{"compound": "ZrK2ClI3Br2", "space_group": "Cm", "method": "PBE0", "remark": "doubtful: this method may have relaxed the cell to another structure than the given one", "V/N [A^3/atom]": 40}
{"compound": "ZnCu2GeSeS2Te", "space_group": "Cm", "method": "PET-MAD-S 1.6 (machine-learned potential)", "shear sound speed (polycrystalline) [km/s]": 2.367, "Debye temperature from elastic constants [K]": 283.9}
{"compound": "ordered GaSb0.5As0.5", "space_group": "I-42d", "method": "SevenNet-l3i5 (machine-learned potential)", "lowest zone-centre optic mode frequency (negative when imaginary) [1/cm]": 68.40}
{"compound": "WTl6O12", "space_group": "R-3", "method": "HSE06", "calculated band gap Eg [eV]": 1.4}